Computed values

At the r²SCAN level, Y4Pd3Si in Pmm2, No. 25 shows a real part of the dielectric constant at a wavelength of 633 nm of -2.8 and an ε2 at 633 nm of 15.
According to r²SCAN, HoRe2 in P63/mmc, No. 194 has an absorptive part of the interband relative permittivity at 0.5 eV of 70, an absorptive part of the interband relative permittivity at 0.75 eV of 71, an absorptive part of the interband relative permittivity at 1 eV of 49, an absorptive part of the interband relative permittivity at 1.25 eV of 48, an absorptive part of the interband relative permittivity at 1.5 eV of 40 and an absorptive part of the interband relative permittivity at 2 eV of 27.